## C12H8N4O14Pr2 (C2/c)
r2SCAN+rVV10 results
N 2p PDOS per atom integrated over occupied states: 3.6
DOS-weighted average of E − E_VBM over occupied N 2p states: -4.67 eV
H 1s PDOS per atom integrated over occupied states: 0.5
DOS-weighted average of E − E_VBM over occupied H 1s states: -6.93 eV

## C8H16CdCl4N6O2 (P-1)
r2SCAN+rVV10 results
Cd 4d PDOS per atom integrated over occupied states: 10
DOS-weighted average of E − E_VBM over occupied Cd 4d states: -6.43 eV
C 2p PDOS per atom integrated over occupied states: 2.4
DOS-weighted average of E − E_VBM over occupied C 2p states: -5.60 eV
O 2p PDOS per atom integrated over occupied states: 4.6
DOS-weighted average of E − E_VBM over occupied O 2p states: -3.31 eV

## ZnAu4Ba8 (C2/m)
r2SCAN meta-GGA results
Ba 5p PDOS per atom integrated over occupied states: 6.0
occupied Ba 5p band center relative to the Fermi level: -14.52 eV
Au 5d PDOS per atom integrated over occupied states: 9.8
occupied Au 5d band center relative to the Fermi level: -4.79 eV
Zn 3d PDOS per atom integrated over occupied states: 10
occupied Zn 3d band center relative to the Fermi level: -7.16 eV

## Pd2Sc2Si3 (Cmcm)
r2SCAN meta-GGA results
Sc 3d PDOS per atom integrated over occupied states: 1.9
occupied Sc 3d band center relative to the Fermi level: -2.23 eV
Pd 4d PDOS per atom integrated over occupied states: 9.2
occupied Pd 4d band center relative to the Fermi level: -4.24 eV
Si 3p PDOS per atom integrated over occupied states: 3.1
occupied Si 3p band center relative to the Fermi level: -3.84 eV

## V2Cr2OF6 (Fd-3m)
r2SCAN+U results
Cr 3d PDOS per atom integrated over occupied states: 4.4
DOS-weighted average of E − E_VBM over occupied Cr 3d states: -1.64 eV
V 3d PDOS per atom integrated over occupied states: 3.4
DOS-weighted average of E − E_VBM over occupied V 3d states: -1.16 eV
O 2p PDOS per atom integrated over occupied states: 5.1
DOS-weighted average of E − E_VBM over occupied O 2p states: -3.68 eV

## Cr(PO4)F (C2/c)
r2SCAN+U results
F 2p PDOS per atom integrated over occupied states: 5.6
DOS-weighted average of E − E_VBM over occupied F 2p states: -4.21 eV

## CdSnSbAs (R3m)
r2SCAN+rVV10 results
Cd 4d PDOS per atom integrated over occupied states: 10
occupied Cd 4d band center relative to the Fermi level: -8.73 eV
Sn 5s PDOS per atom integrated over occupied states: 1.4
occupied Sn 5s band center relative to the Fermi level: -8.18 eV
Sn 5p PDOS per atom integrated over occupied states: 2.4
Sb 5s PDOS per atom integrated over occupied states: 1.7

## Rh2LaGeSi (I4mm)
r2SCAN meta-GGA results
Ge 4s PDOS per atom integrated over occupied states: 1.3
occupied Ge 4s band center relative to the Fermi level: -9.39 eV
Ge 4p PDOS per atom integrated over occupied states: 2.7
occupied Ge 4p band center relative to the Fermi level: -3.57 eV
Si 3p PDOS per atom integrated over occupied states: 2.6
occupied Si 3p band center relative to the Fermi level: -3.81 eV

## OsLa7Cl12 (R-3)
r2SCAN+rVV10 results
Cl 3p PDOS per atom integrated over occupied states: 5.4
DOS-weighted average of E − E_VBM over occupied Cl 3p states: -5.79 eV

## ordered Cu3Sn0.5Ge0.5 (Pmm2)
r2SCAN meta-GGA results
Cu 3d PDOS per atom integrated over occupied states: 9.8
occupied Cu 3d band center relative to the Fermi level: -3.38 eV
Sn 5s PDOS per atom integrated over occupied states: 1.5
occupied Sn 5s band center relative to the Fermi level: -8.28 eV
Sn 5p PDOS per atom integrated over occupied states: 3.4
occupied Sn 5p band center relative to the Fermi level: -4.14 eV

## ZnCa3O4 (Cmmm)
r2SCAN meta-GGA results
Zn 3d PDOS per atom integrated over occupied states: 10
DOS-weighted average of E − E_VBM over occupied Zn 3d states: -4.56 eV
O 2p PDOS per atom integrated over occupied states: 5.4
DOS-weighted average of E − E_VBM over occupied O 2p states: -1.22 eV

## ZnGa4Al2 (P21/m)
r2SCAN meta-GGA results
Zn 3d PDOS per atom integrated over occupied states: 9.9
occupied Zn 3d band center relative to the Fermi level: -7.78 eV
Ga 4s PDOS per atom integrated over occupied states: 1.2
occupied Ga 4s band center relative to the Fermi level: -6.01 eV
Ga 4p PDOS per atom integrated over occupied states: 2.1
occupied Ga 4p band center relative to the Fermi level: -4.15 eV

## Sn3Ru4Zr (I4/mmm)
r2SCAN meta-GGA results
Sn 5p PDOS per atom integrated over occupied states: 2.5
occupied Sn 5p band center relative to the Fermi level: -4.77 eV

## ordered VW1.5Mo0.5 (C2/m)
r2SCAN meta-GGA results
V 3d PDOS per atom integrated over occupied states: 3.9
occupied V 3d band center relative to the Fermi level: -1.54 eV
W 5d PDOS per atom integrated over occupied states: 5.0
occupied W 5d band center relative to the Fermi level: -2.70 eV
Mo 4d PDOS per atom integrated over occupied states: 5.3
occupied Mo 4d band center relative to the Fermi level: -2.46 eV

## C22H10Cl4N2 (P-1)
r2SCAN+rVV10 results
Cl 3p PDOS per atom integrated over occupied states: 5.0
DOS-weighted average of E − E_VBM over occupied Cl 3p states: -4.48 eV

## C16H10F4I2N6O2 (P-1)
r2SCAN+rVV10 results
N 2p PDOS per atom integrated over occupied states: 3.6
DOS-weighted average of E − E_VBM over occupied N 2p states: -4.44 eV
I 5p PDOS per atom integrated over occupied states: 4.8
DOS-weighted average of E − E_VBM over occupied I 5p states: -1.63 eV
F 2p PDOS per atom integrated over occupied states: 5.2
DOS-weighted average of E − E_VBM over occupied F 2p states: -6.30 eV